Simulation summary

1. chalcopyrite CdSiAs2 (I-42d): r2SCAN-L volume 24 Å³ per atom